Calculations on Sc2HfIr2 (P-3m1) with r2SCAN yield a stiffness coefficient c11 of 225 GPa, a stiffness coefficient c12 of 110 GPa, a stiffness coefficient c13 of 113 GPa, a stiffness coefficient c33 of 176 GPa, a stiffness coefficient c44 of 71.3 GPa and a stiffness coefficient c14 of -18.2 GPa. With r2SCAN, we obtain for CaPt(BO3)2 (R-3) a stiffness coefficient c11 of 285 GPa, a stiffness coefficient c12 of 110 GPa, a stiffness coefficient c13 of 96.0 GPa, a stiffness coefficient c33 of 150 GPa, a stiffness coefficient c44 of 55.2 GPa and a stiffness coefficient c14 of 28.0 GPa. With r²SCAN+rVV10, we obtain for C7H9N2NaO6 (P-1) a stiffness coefficient c24 of 3.5 GPa, a stiffness coefficient c25 of -0.9 GPa, a stiffness coefficient c26 of 3.7 GPa, a stiffness coefficient c34 of 11.8 GPa, a stiffness coefficient c35 of 0.6 GPa and a stiffness coefficient c36 of 2.8 GPa. Calculations on C4H6O2N2 (P21/c) with r²SCAN+rVV10 yield a stiffness coefficient c11 of 29.1 GPa, a stiffness coefficient c12 of 12.6 GPa, a stiffness coefficient c13 of 27.4 GPa, a stiffness coefficient c22 of 36.4 GPa, a stiffness coefficient c23 of 11.2 GPa and a stiffness coefficient c33 of 61.3 GPa. With r²SCAN+rVV10, we obtain for Ta2IrSe6 (C2/m) a stiffness coefficient c44 of 36.2 GPa, a stiffness coefficient c55 of 33.4 GPa, a stiffness coefficient c66 of 25.0 GPa, a stiffness coefficient c15 of 11.8 GPa, a stiffness coefficient c25 of 8.6 GPa and a stiffness coefficient c35 of 29.4 GPa. Calculations on Sr4Pt2Zn3 (C2/m) with r2SCAN yield a stiffness coefficient c44 of 13.2 GPa, a stiffness coefficient c55 of 20.5 GPa, a stiffness coefficient c66 of 21.8 GPa, a stiffness coefficient c15 of -1.7 GPa, a stiffness coefficient c25 of -3.2 GPa and a stiffness coefficient c35 of 8.2 GPa. Calculations on Fe8RhS8 (Fmmm) with r2SCAN yield a stiffness coefficient c44 of 40.4 GPa, a stiffness coefficient c55 of 43.4 GPa and a stiffness coefficient c66 of 33.9 GPa. Calculations on Y4AuPSe2 (P2/m) with r2SCAN yield a stiffness coefficient c11 of 125 GPa, a stiffness coefficient c12 of 43.0 GPa, a stiffness coefficient c13 of 62.2 GPa, a stiffness coefficient c22 of 137 GPa, a stiffness coefficient c23 of 60.1 GPa and a stiffness coefficient c33 of 111 GPa.